Computed values

At the r²SCAN+rVV10 level, an inhibitor layer of phenylphosphonic acid (bound by PhPO3H2 + OH* → PC6H6O3* + H2O) on methylated amorphous SiO2 (a model of SiOCH), with 2.8 Si-CH3 and 1.4 OH per nm² (1.45 nm² cell) (remark: this method missed its lab check on layers' densities and losses; another form might fill its gaps; one patch of a glass that a learned potential made; the slab may have a lower form) shows a reaction energy per added molecule (from 0 to 0.7 per nm²) of -0.48 eV.
At the r²SCAN+rVV10 level, an inhibitor layer of 1,3-diisopropylimidazol-2-ylidene (bound by IiPr → C9H15N2* + ½ H2) on bare TiN(100) slab (1.78 nm² cell) (remark: this method missed its lab check on layers' densities and losses; its electronic state is in doubt) shows a reaction energy per added molecule (from 0 to 0.6 per nm²) of -1.55 eV.
At the r²SCAN+rVV10 level, an inhibitor layer of hexanethiol (bound by HexSH → C6H13S* + ½ H2) on clean Mo(110) (1.54 nm² cell) (remark: this method missed its lab check on layers' densities and losses) shows a reaction energy per added molecule (from 0 to 0.7 per nm²) of -3.25 eV.
At the r²SCAN+rVV10 level, an inhibitor layer of acetic acid (bound by AcOH → C2H3O2* + ½ H2) on bare cubic TaN(100), distorted (1.54 nm² cell) (remark: this method missed its lab check on layers' densities and losses; its electronic state is in doubt; r2SCAN+rVV10's magnetism here may be an artefact) shows a reaction energy per added molecule (from 0 to 0.6 per nm²) of -3.33 eV.
According to optB88-vdW//r²SCAN+rVV10, an inhibitor layer of butylphosphonic acid (bound by BuPO3H2 → PC4H10O3* + ½ H2) on clean Pt(111) (1.67 nm² cell) (remark: r2SCAN+rVV10 missed its lab check on layers' densities and losses; this form may be reached only by further steps) has a reaction energy per added molecule (from 0 to 0.6 per nm²) of -0.89 eV.
According to r²SCAN+rVV10, an inhibitor layer of butanethiol (bound by BuSH → C4H9S* + ½ H2) on clean Ru(101̄0) (0.92 nm² cell) (remark: this method missed its lab check on layers' densities and losses; its electronic state is in doubt) has a reaction energy per added molecule (from 0 to 1.1 per nm²) of -2.80 eV.
At the optB88-vdW//r²SCAN+rVV10 level, an inhibitor layer of butylsilane (bound by SiH3(nBu) + H* → SiC4H11* + H2) on amorphous HfO₂ film surface with an areal OH density of 6.7/nm² (1.19 nm² cell) (remark: r2SCAN+rVV10 missed its lab check on layers' densities and losses; one patch of a glass that a learned potential made; this layer may not form) shows a reaction energy per added molecule (from 0 to 0.8 per nm²) of -1.68 eV.
According to RPBE//r²SCAN+rVV10, an inhibitor layer of dichlorodimethylsilane (bound by SiMe2Cl2 → SiC2H6Cl* + Cl*) on clean Cu(111) (1.48 nm² cell) (remark: r2SCAN+rVV10 missed its lab check on layers' densities and losses; this layer may not form) has a reaction energy per added molecule (from 0 to 0.7 per nm²) of 0.66 eV.
At the optB88-vdW//r²SCAN+rVV10 level, an inhibitor layer of bis(dimethylamino)dimethylsilane (bound by SiMe2(NMe2)2 + H* → SiC4H12N* + C2H7N) on OH-covered wurtzite CoO(0001) (5.7 bridging OH/nm²) as a model for the native oxide on Co (1.40 nm² cell) (remark: r2SCAN+rVV10 missed its lab check on layers' densities and losses; this form may be reached only by further steps; this method nearly closes the oxide's gap) shows a reaction energy per added molecule (from 0 to 0.7 per nm²) of -1.20 eV.
According to RPBE//r²SCAN+rVV10, an inhibitor layer of butanethiol (bound by BuSH → C4H9S* + ½ H2) on bare Ta(110) (1.23 nm² cell) (remark: r2SCAN+rVV10 missed its lab check on layers' densities and losses) has a reaction energy per added molecule (from 0 to 0.8 per nm²) of -2.25 eV.
According to rev-vdW-DF2//r²SCAN+rVV10, an inhibitor layer of aniline (bound by aniline → C6H6N* + H*, opening a bond of the surface) on Si0.5Ge0.5(100), with OH on each dimer's Si and H on its Ge, on alternate sides of the row (1.22 nm² cell) (remark: r2SCAN+rVV10 missed its lab check on layers' densities and losses; this layer may not form) has a reaction energy per added molecule (from 0 to 0.8 per nm²) of -0.77 eV.
At the r²SCAN+rVV10 level, an inhibitor layer of 3-hexyne (bound by hexyne → C6H10*) on native-oxide model for ruthenium consisting of a disordered RuO₂ layer on Ru(0001) with 3.8 OH per square nanometre (1.57 nm² cell) (remark: this method missed its lab check on layers' densities and losses; one more molecule would fit; one patch of a glass that a learned potential made) shows a reaction energy per added molecule (from 0 to 0.6 per nm²) of -3.35 eV.